{"formula": "HfVPd2Si4", "sg": "P4/mmm", "xc": "DFT (LDA)", "formation energy [eV/atom]": -0.52}
{"formula": "gamma-MgH2", "case": "initially orthorhombic Pca2_1", "xc": "hybrid DFT (HSE06)", "remark": "doubtful: it includes the strain energy of another functional's geometry", "formation energy [eV/atom]": -0.22, "observed": "MgH2 (P42/mnm): formation enthalpy = -75.31 kJ/mol"}
{"formula": "Mg2HgZnS4", "sg": "P3m1", "case": "P = 4 GPa", "xc": "DFT (LDA)", "computed band gap [eV]": 1.12}
{"formula": "SnSe2", "sg": "I-42d", "case": "uniaxial strain ε = -4.5% along [110]", "xc": "DFT-PBEsol", "remark": "doubtful: it relaxed to a cell whose proportions differ from the given one's by over 8%; without LO-TO splitting", "highest zone-center phonon frequency [cm-1]": 237}
{"formula": "Mg3AuZn2", "sg": "P4/mmm", "xc": "DFT-PBEsol", "volume [Å³/atom]": 17.3}
{"formula": "TiNbWAl", "sg": "Cmm2", "xc": "HSE12s+SOC", "density of states within about 0.4 eV of the Fermi level [states/eV per atom]": 0.411}
{"formula": "Ge11C5", "sg": "P3m1", "xc": "PET-MAD-S 1.6 (machine-learned potential)", "volume [Å³/atom]": 17.2}
{"formula": "Hf2AlO", "sg": "P6_3/mmc", "xc": "SCAN", "remark": "doubtful: it includes the strain energy of another functional's geometry", "formation energy [eV/atom]": -1.47}
{"formula": "Cs4Sr4AsPBi2", "sg": "I4mm", "xc": "r2SCAN+D3(BJ)+SOC", "remark": "doubtful", "hole mass (harmonic mean over directions) [m_e]": 0.695}
{"formula": "Cs2KTlF4", "sg": "Cm", "xc": "DFT (r2SCAN)", "density [g/cm³]": 4.925, "mean distance to the nearest neighbour [Å]": 2.597, "lattice constant a [Å]": 8.147, "lattice constant b [Å]": 8.215, "lattice constant c [Å]": 5.897, "β of the conventional cell [°]": 90.37}
{"formula": "Na4Au2PAs", "sg": "Amm2", "xc": "DFT (r2SCAN)", "lowest optical phonon at the zone centre (negative if imaginary) [cm⁻¹]": 47.57}
{"formula": "La4As3Sb", "sg": "Cmmm", "xc": "DFT (r2SCAN)", "formation energy [eV/atom]": -1.76}
{"formula": "TaNb3Ni2", "sg": "Amm2", "case": "-2.4% biaxial strain parallel to (100)", "xc": "DFT (LDA)", "computed band gap [eV]": 0.00}
{"formula": "K2NaTaO8", "sg": "I-42m", "xc": "MACE-MPA-0+D3(BJ) (machine-learned potential)", "remark": "doubtful: it relaxed to a cell whose proportions differ from the given one's by over 8%", "elastic constant C44 [GPa]": 5.78, "Poisson's ratio (Hill average)": 0.393, "longitudinal speed of sound in a polycrystal [km/s]": 3.641, "transverse speed of sound in a polycrystal [km/s]": 1.526, "elastic Debye temperature [K]": 207.8}
{"formula": "BaNiCu2", "sg": "R3m", "xc": "LAK", "remark": "doubtful: it includes the strain energy of another functional's geometry", "formation energy [eV/atom]": 0.04}
{"formula": "Y3Ga", "sg": "P4/mmm", "xc": "DFT-PBEsol", "formation energy [eV/atom]": -0.31}